crystal; space group; system; functional; remark; result; lab value
InPd4Sb3; Imm2; (100) surface plane, thickness t = 8.1 Å; GGA-PBEsol; -; work function 4.6 eV; -
Sr5Au2Ga; Fmmm; Hg substituting for Ga, 1 in 4; HISS; -; density of states within about 0.4 eV of the Fermi level 0.588 states/eV per atom; -
Br4NbOTl; C2; -; HSE06 hybrid DFT; -; calculated smallest direct gap 2.120 eV; -
GeMgO6Sn2; R3; Pb(Sn) center (site 2 of 2), 1/8 substitution; HSE06 hybrid DFT; doubtful: it includes the strain energy of another functional's geometry; substitution energy 2.8 eV; -
Ti2NbRh3; P4/mmm; -; DFT-LDA; -; density of states within about 0.2 eV of the Fermi level 0.969 states/eV per atom; -
CrSi2-type niobium digermanide; -; -; r2SCAN meta-GGA; -; formation energy -0.3 eV/atom; formation enthalpy = -87.1 kJ/mol (hexagonal, 298 K, derived from disproportionation temperature and thermodynamic data)
BaBiCu; I4_1md; (110) surface plane, thickness t = 8.3 Å; r2SCAN meta-GGA; -; ionization potential 3.5 eV; -
NbV2; Fd-3m; Mo(Nb) center, 1/8 substitution; MS-B86bl; doubtful: it includes the strain energy of another functional's geometry; substitution energy 0.0 eV; -
Ag2Br6MnSn; R-3; -; HSE06 hybrid DFT; -; magnetic moment 0.5 μB/atom; -
Hf3IrMn2; P4/mmm; (110) surface plane, thickness t = 8.9 Å; DFT-LDA; doubtful: it includes the strain energy of another functional's geometry; surface energy 2.7 J/m2; -
In2Ga3Al3P8; Pm; Si substituting for Al (site 2 of 3), 1 in 6; r2SCAN meta-GGA; -; "lattice constant a 6.862 Å; lattice constant b 3.924 Å; lattice constant c 12.98 Å; mean distance from the doped site to its 4 nearest neighbours 2.327 Å; change in volume per atom -0.647 %"; -
K4GaBr5; I4; neutral Br vacancy (5-fold site), 30-atom cell, from the pure elements; r2SCAN meta-GGA; -; formation energy 3.8 eV; -
Si4W3; I4/mmm; -; PET-MAD-S 1.6 (machine-learned potential); -; bulk modulus 218 GPa; -
Al2OTi6; Fm-3m; W(Ti) center, 1/24 substitution; DFT-LDA; doubtful: it includes the strain energy of another functional's geometry; substitution energy 0.9 eV; -
K2Te3 (potassium tritelluride); Pnma; Bi(Te) center (6-fold site), 1/24 substitution; HSE06 hybrid DFT; -; "calculated widest gap near the Fermi level 0.927 eV; calculated gap between filled and empty levels 0.927 eV; net spin moment of the cell 1 μB; largest spin moment on one atom 0.334 μB"; -
Al5NiRh6; Cmmm; Sn(Al) center (site 1 of 3), 1/15 substitution; GGA-PBEsol; -; "density of states within about 0.4 eV of the Fermi level 0.560 states/eV per atom; spin polarisation near the Fermi level -20.73 %; net spin moment of the cell 1.83 μB; largest spin moment on one atom 0.404 μB"; -
ordered Ta0.5Nb0.5C; P-6m2; neutral N(i) center, periodic cell with 32 atoms; GAM; -; density of states within about 0.4 eV of the Fermi level 0.347 states/eV per atom; -
F6FeY; C2/m; -; r2SCAN+rVV10; -; largest spin moment on one atom 4.162 μB; -
KSnF3; R-3; (10-11) surface, 16.0 Å film; DFT-LDA; -; ionization potential 5.2 eV; -
paramontroseite vanadium dioxide; -; (100) surface plane, thickness t = 18.5 Å; r2SCAN meta-GGA; -; magnetic moment 0.3 μB/atom; -
Pt2TaW5; P-4m2; -; r2SCAN meta-GGA; -; "density of states within about 0.4 eV of the Fermi level 0.901 states/eV per atom; energy of mixing from W3Pt and Ta3Pt in the Pm-3n structure -4.302 meV/atom"; -
AlBa2; C2/m; -; PET-MAD-S 1.6 (machine-learned potential); without LO-TO splitting; highest zone-center phonon 266 cm-1; -
Ba2Ga2GeSb6Sn; Pm; -; optB86b-vdW; doubtful: it includes the strain energy of another functional's geometry; energy of mixing from BaGaSnSb3 and BaGaGeSb3 in the P21/m structure 1.696 meV/atom; -
Co3V; Pm-3m; Nb(Co) center, 8.33% Nb doping; GGA-PBEsol; -; density of states within about 0.4 eV of the Fermi level 1.055 states/eV per atom; -
NiPd2Sc3Sn3; P31m; In(Sn) center, 1/9 substitution; r2SCAN+SOC; -; density of states within about 0.4 eV of the Fermi level 0.339 states/eV per atom; -
Pd5Ti3; P4/mmm; Pb(Ti) center (next to 10 Pd and 4 Ti), 1/12 substitution; GGA-PBEsol; -; substitution energy 1.5 eV; -
Mg2ScCu; P4mm; neutral Cu-on-Sc antisite, 32-atom cell, from the pure elements; GGA-PBEsol; -; formation energy 1.0 eV; -
As5BGa2In2; R3m; (11-20) surface plane, thickness t = 6.0 Å; PET-MAD-S 1.6 (machine-learned potential); -; surface energy 0.4 J/m2; -
Au2GaSb; I-42d; -; HSE06 hybrid DFT; doubtful: it includes the strain energy of another functional's geometry; formation energy 0.0 eV/atom; -
ordered CaGa0.5Al0.5; Cmcm; In(Al) center, 1/8 substitution; r2SCAN-L; -; density of states within about 0.4 eV of the Fermi level 0.604 states/eV per atom; -
BaSr3Pd; Pm-3m; neutral O interstitial, 35-atom cell, from the pure elements; GGA-PBEsol; -; formation energy -4.8 eV; -
PdGeS3; Cmc21; sheet, 3 layers; r2SCAN+rVV10; -; mean distance to the nearest neighbour 2.257 Å; -